Computed values

| Compound | Space group | System | Method | Remark | Volume [Å³/atom] |
|---|---|---|---|---|---|
| CrRh3 | Pm-3m | uniaxial strain ∥ [111]: +2.4% | GGA-PBEsol | - | 13.3 |
| Nb2V3Mo | R-3m | -3% biaxial strain in the (0001) plane | r2SCAN+SOC | - | 15.2 |
| AuGeSb | F-43m | - | OFR2 | - | 22.9 |
| Mn2Fe2Pd3 | Imm2 | - | r²SCAN | doubtful: it relaxed to a cell whose proportions differ from the given one's by over 8% | 14.2 |